formula  space group  case  method  result
MgNa₄TeO₆  C2  point defect N_O, 4c lattice site at (0.2, 0.65, 0.71) in reduced coordinates  r2SCAN with HSE06 band edges  unpaired-electron count n_unp at a net charge of +1 2; unpaired-electron count n_unp at a net charge of 0 1; unpaired-electron count n_unp at a net charge of -1 0.00
Sr3TeS2  Immm  Te on S's site  r2SCAN+rVV10 with HSE06 band edges  unpaired-electron count n_unp at a net charge of +1 1; unpaired-electron count n_unp at a net charge of 0 0.00
T-YTaO4  I41/a  F on O's site  r2SCAN with HSE06 band edges  unpaired-electron count n_unp at a net charge of +1 0.00; unpaired-electron count n_unp at a net charge of 0 1; unpaired-electron count n_unp at a net charge of -1 0.00
NaCdAs  Pnma  Mn on Cd's site  r2SCAN with HSE06 band edges  unpaired-electron count n_unp at a net charge of 0 5